Calculated properties

HF-mediated Si–Ge bond scission in the SiGe model cluster Si(GeH3)(OH)2-GeH3 in water, 6 further explicit waters, etchant at 1 mol/L, associative path
functional: PBE0-D3(BJ)/SMD//B3LYP-D4
remark: this method missed its lab check
Gibbs free energy of the reactant complex relative to the separated reactants at 25 °C: 12.1 kJ/mol
ΔG‡(TS1) vs. separated reactants (Si–F formation, 25 °C): 57.6 kJ/mol
relative free energy ΔG of the adduct IM1 at 25 °C (separated reactants taken as zero): 45.1 kJ/mol
Gibbs energy at 25 °C of the second transition state, where the silicon–germanium bond breaks, referenced to infinitely separated reactants: 50.1 kJ/mol
G(INT2) − G(separated reactants) at 25 °C (bond broken, new group on the center): 30.6 kJ/mol
ΔG(TS3, H transfer) vs. separated reactants at 25 °C: 35.6 kJ/mol

gas-phase dissociative electron attachment e⁻ + MgCp(SiH3) → Mg(SiH3) + Cp⁻
functional: CCSD(T)//ωB97X-D3(BJ)
remark: not checked against measurements
minimum energy thermochemically required for the reaction at 0 K: 1.94 eV

intermediate in the aqueous cleavage of the Si-Si bond of SiF3-SiH3 (a cluster model of silicon) by acid hydrolysis with H3O⁺, 3 further explicit waters, etchant at 1 mol/L, associative path; at this point: adduct
functional: ωB97M-V/SMD//B3LYP-D4
Wiberg bond index of the Si–Si bond to the leaving group: 0.90
central Si atomic charge (IAO): 1.64 e
IAO charge on the leaving Si: 0.30 e
WBI of the newly formed Si–O bond: 0.65

H transfer from adsorbed CH3CH(CH3)NCH2 to the Ni/Si-terminated NiSi(010) surface (unit cell with b < a < c) to give CH3CH(CH3)NCH* and H*
functional: rev-vdW-DF2
remark: not checked against measurements
reaction energy for separately adsorbed reactants and products: 0.22 eV

(100)-oriented Si slab with a 2×1 reconstruction and every dimer atom singly terminated by Cl, one impact of a neutral 25 eV Cl atom, incident along the normal, on a line that passes 1.91 Å from Si 1.2 Å below the top and 0.14 Å from Si 2.5 Å below the top, slab at 0 K, at the moment of the greatest force on the projectile
functional: r²SCAN
remark: not checked against measurements; one trajectory, not a mean
potential energy relative to the slab at rest and the projectile at infinity: 11.10 eV

bare Ru(0001) surface, band of the antisymmetric C-H stretch of CH3 bonded to three Ru (4 modes per cell) at the reacting site before the step AlMe2* → AlMe* + Me* (earlier: AlMe3 monomer dissociates at its bond to Me), 1.0 nm² cell
functional: r2SCAN+rVV10
remark: such values missed their lab check in r2SCAN+rVV10; one Me had left the Al atom beforehand, which the equation doesn't show; other bonds also changed, which the equation doesn't show
harmonic freq. (intensity-weighted avg.): 2835 cm^-1
fundamental frequency in the Morse oscillator model: 2688 cm^-1
vibrational wavenumber in the harmonic approximation with hydrogen exchanged for deuterium: 2092 cm^-1

bare β-Si3N4 (0001) surface, O atom (bonded to C, and to Si of the surface; one of 2 alike) of intact adsorbed CoCp(CO)2, coverage 0.67 per nm²
functional: PBEsol ΔSCF on r2SCAN+rVV10 geometries
remark: its lab check passed, but had no case like this; the surface is metastable, as it has a lower form
O 1s core ionization energy (relative to the vacuum level of the surface with no adsorbate, calibrated using one experimental peak): 538.00 eV

second transition structure along the aqueous pathway for H3O⁺-assisted Ga–O scission by HF in Ga2O3 modeled as a Ga(OH)F(H2O)-OGa(OH)2(H2O) cluster, 3 further explicit waters, etchant at 1 mol/L, its parts already together, a path on which the metal first binds the new group; at this point: H transfer
functional: B3LYP-D4/C-PCM
d(Ga–O) for the bond to the leaving group: 2.105 Å
magnitude of the imaginary vibrational frequency: 531 cm^-1

Rh(hfac)* → Rh(CF3C(O)CC(CF3)O)* + H* over Rh(100), hfac being hexafluoroacetylacetonate, hfac: hexafluoroacetylacetonate
functional: optB88-vdW//rev-vdW-DF2
remark: this method puts whole depositions too far uphill; a bond is so stretched that an adsorbate may be little more than its pieces; a ligand is bound by another atom than usual
reaction energy for separately adsorbed reactants and products: -0.06 eV

GaN, As_N-V_Ga pair, charge -3, atom: Ga with 3 N at 1.97 to 1.98 Å and 1 As at 2.32 Å, 2.3 Å from the defect
functional: r2SCAN ΔSCF
remark: such values missed their lab check, which had only other elements
Ga 2p core-level shift (CLS) referenced to the ideal bulk crystal: -1.49 eV
initial-state Ga 2p binding-energy shift with respect to the pristine crystal: -1.20 eV
screening contribution to the Ga 2p binding-energy shift with respect to the pristine crystal: -0.29 eV

O vacancy filled by one H in amorphous SnO2, Fermi level at the conduction band minimum, against ½O2 and ½H2
functional: r²SCAN
remark: a learned potential made the glass; not checked against measurements; some of its traps are shallow in r2SCAN, and may ionise in a larger cell; at some sites another trap is over 1 eV lower
formation energy standard deviation among defect sites, charge -1: 0.86 eV

amorphous Ga-Zn oxide (Ga:Zn = 1:2), O atom (bonded to 1 Ga and 2 Zn; 3.60 Å from the defect) at an O vacancy holding one H (charge +1; as H on metal; the missing O was bonded to 1 Ga and 3 Zn; nearest metals Ga at 1.9 Å, Zn at 2.0 Å, Zn at 2.5 Å, Zn at 2.6 Å and Zn at 3.5 Å)
functional: LAK on r2SCAN geometries
remark: such values missed their lab check; a learned potential made the glass
¹⁷O C_Q: 4.25 MHz

W-site In in amorphous W39Si23N38, mean over sites
functional: PBEsol on r2SCAN geometries
remark: not checked against measurements; a learned potential made the glass; some hops differ from the host atom's; sites were chosen for an easy hop of the host's atom
binding energy with an adjacent tungsten vacancy, positive when binding is favorable: 0.66 eV

vacancy-compensated Ce-doped zinc-blende ZnO (Ce on 2.08% and vacancies on 2.08% of cation sites), stress-free, one quasi-random Zn46CeO48 cell
functional: HSE06 on r2SCAN+rVV10 geometries
remark: not checked against measurements
valence-band maximum relative to that of the wurtzite phase, aligned at the anions: -0.06 eV
ΔE_c relative to wurtzite (anion-aligned): -0.09 eV

surface-fluorinated monoclinic ZrO2(-111) (F coverage: 18.0 atoms/nm²), reaction Zr* + 4 F* + 2 THF(g) → Zr vacancy + ZrF4(THF)2(g) at a top Zr atom (originally bonded to 6 F; already out on the surface, 6.4 Å from its lattice site), in a rebuilt form of the surface, 1.33 nm² cell
functional: r2SCAN+rVV10
remark: not checked against measurements; the last uptake includes an O atom's return to its site; the surface has many rebuilt forms, and lower ones may exist; the surface is metastable, as it has a lower form
energy change of the overall reaction per etched atom: 0.56 eV

gaseous Sn(Me-amd)2, name: bis(N,N'-dimethylacetamidinato)tin
functional: ωB97X-D3(BJ)
distance from the Sn centre to the nearest ligand N atom: 2.176 Å
longest Sn(center)–N(ligand) distance: 2.364 Å
smallest angle between two Sn–N bonds at the same Sn atom: 58 degrees
widest angle at tin between two Sn–N bonds: 126 degrees